Simulation summary

Zn₂Cd₂S₃Se (P3m1), in the unit cell of Mg₂Zn₂S₃Se by GLLB-SC → mean electron mass 0.17 m_e
Y3Pt4 (R-3) by PET-OMat-S (machine-learned potential) → bulk modulus 111 GPa
Hg₅In₃O₄ (Cm) by DFT (PBEsol) → energy of formation -0.27 eV/atom
Pb₂SSe, atomically thin sheet by revPBE → ionization energy 4.47 eV
MoNbN₂ (P4/mmm) by MACE-MPA-0 (machine-learned potential) (remark: without LO-TO splitting) → top optical phonon 349 cm-1
ZrSiC₂ (P3m1), -0.8% (0001) biaxial strain by DFT (r2SCAN) → mean electron mass 0.73 m_e
ZnCdSeTe (P3m1) by DFT (PBE) → volume 29.4 Å³/atom
tetragonal BaC2 (I4/mmm) by DFT (PBEsol) → density 4.016 g/cm³, mean distance to the nearest neighbour 1.827 Å, lattice constant a 4.314 Å, lattice constant c 7.170 Å, mean distance from the Ba site to its 10 nearest neighbours 3.083 Å; vs expt.: density 3.9 g/cm³ (X-ray density), a = 4.41 Å (tI6)